Computed values

formula	system	method	remark	result
methylated amorphous SiO2 (a model of SiOCH), with 2.8 Si-CH3 and 1.4 OH per nm²	reaction O-H* + TaCl5 → O-TaCl4* + HCl at a full inhibitor layer of (dimethylamino)trimethylsilane (bound by SiMe3(NMe2) + H* → SiC3H9* + C2H7N; 0.7 per nm²), 1.45 nm² cell, gas at 10 Pa	transition-state theory on ωB97M-V//r2SCAN+rVV10	not checked against measurements; one patch of a glass that a learned potential made; the slab may have a lower form; with estimated vibrations	base-10 logarithm of the unimolecular rate constant from the adsorbed state in s⁻¹ at 400 °C -2.1
0.50 ML O/W(110) in the (2×1) phase (3-fold hollow sites)	reaction H2 → H* + H* (with one H going to the surface's O), 1.13 nm² supercell, gas pressure 10 Pa	transition-state theory on rev-vdW-DF2//r2SCAN+rVV10	r2SCAN+rVV10 missed its lab check on barriers; a lower path may exist; with estimated vibrations	base-10 logarithm of the unimolecular rate constant from the adsorbed state in s⁻¹ at 250 °C 2.0
a-HfO$_{2}$ with a surface OH coverage of 6.7 per nm²	reaction O-H* + HfCp(NMe2)3 → O-Hf(C5H5)(NMe2)2* + HNMe2 (HfCp(NMe2)3 = (cyclopentadienyl)tris(dimethylamido)hafnium) at a full inhibitor layer of butanethiol (bound by BuSH + OH* → C4H9S* + H2O; 3.3 per nm²), 1.19 nm² supercell, gas pressure 10 Pa	transition-state theory on rev-vdW-DF2//r2SCAN+rVV10	not checked against measurements; one patch of a glass that a learned potential made; with estimated vibrations	base-10 logarithm of the unimolecular rate constant from the adsorbed state in s⁻¹ at 250 °C -1.9
a-Si$_{3}$N$_{4}$ with 4.3 NH$_{2}$/nm² and 4.3 NH/nm²	reaction [C5H9O2]* + MoCl5 → Cl* + [C5H9O2]MoCl4 at a full inhibitor layer of pivalic acid (bound by tBuCOOH + NH2* → C5H9O2* + NH3; 3.4 per nm²), less one molecule per cell,, 1.16 nm² supercell, gas pressure 10 Pa	transition-state theory on HSE06-D3(BJ)//r2SCAN+rVV10	not checked against measurements; its edge-sharing tetrahedra may be unusually reactive; its electronic state is in doubt; one patch of a glass that a learned potential made; the slab has a lower form; with estimated vibrations	base-10 logarithm of the unimolecular rate constant from the adsorbed state in s⁻¹ at 400 °C -10.8
Cu$_{2}$O(100) with a bridging OH density of 5.6 nm⁻², as a model of the native oxide on Cu	reaction O-[C6H11]* + Hf(NMe2)4 → O-Hf(NMe2)3* + [C6H11]NMe2 (Hf(NMe2)4 = tetrakis(dimethylamido)hafnium) at a full inhibitor layer of 3-hexyne (bound by hexyne + H* → C6H11*; 2.8 per nm²), less one molecule per cell,, 1.43 nm² supercell, gas pressure 10 Pa	transition-state theory on rev-vdW-DF2//r2SCAN+rVV10	not checked against measurements; an unconfirmed saddle; with estimated vibrations	base-10 logarithm of the unimolecular rate constant from the adsorbed state in s⁻¹ at 250 °C -7.8
bare Mo(110)	reaction Ru(tmm)(CO)3 → Ru(tmm)(CO)3* (between the inhibitors; Ru(tmm)(CO)3 = tricarbonyl(trimethylenemethane)ruthenium) at a full inhibitor layer of ethanol (bound by EtOH → C2H5O* + ½ H2; 5.9 per nm²), less one molecule per cell,, 1.54 nm² cell, gas at 10 Pa	transition-state theory on optB88-vdW//r2SCAN+rVV10	not checked against measurements; a lower path may exist; from a constrained structure, not a true saddle; the inhibitors move aside, over an unknown barrier; the reference layer relaxed to a lower form; the top may be a constrained point on the way into the layer; with estimated vibrations	base-10 logarithm of the unimolecular rate constant from the adsorbed state in s⁻¹ at 250 °C 1.0
a-Al$_{2}$O$_{3}$ with a surface OH coverage of 7.2 per nm²	reaction SiMe2Cl2 → SiMe2Cl* + Cl* (SiMe2Cl2 = dichlorodimethylsilane), 1.11 nm² supercell, gas pressure 10 Pa	transition-state theory on rev-vdW-DF2//r2SCAN+rVV10	this method missed its lab check on sticking probabilities; a lower path may exist; one patch of a glass that a learned potential made; the slab has a lower form; with estimated vibrations	base-10 logarithm of the unimolecular rate constant from the adsorbed state in s⁻¹ at 250 °C 1.7
Ru (0001), bare	reaction HfCpCl3 → Hf(C5H5)Cl2* + Cl* (HfCpCl3 = trichloro(cyclopentadienyl)hafnium) at a full inhibitor layer of aniline (bound by aniline → C6H6N* + ½ H2; 1.9 per nm²), 1.57 nm² supercell, gas pressure 10 Pa	transition-state theory on optB88-vdW//r2SCAN+rVV10	not checked against measurements; an unconfirmed saddle; the inhibitors move aside, over an unknown barrier; with estimated vibrations	base-10 logarithm of the unimolecular rate constant from the adsorbed state in s⁻¹ at 250 °C -0.5
clean (100) surface of TiN	reaction [CH3O]* + HfCl4 → Cl* + [CH3O]HfCl3 at a full inhibitor layer of trimethoxy(propyl)silane (bound by Si(nPr)(OMe)3 → SiC5H13O2* + CH3O*; 1.7 per nm²), 1.78 nm² supercell, gas pressure 10 Pa	transition-state theory on rev-vdW-DF2//r2SCAN+rVV10	not checked against measurements; from a constrained structure, not a true saddle; its electronic state is in doubt; the top may be a constrained point on the way into the layer; with estimated vibrations	base-10 logarithm of the unimolecular rate constant from the adsorbed state in s⁻¹ at 250 °C 9.3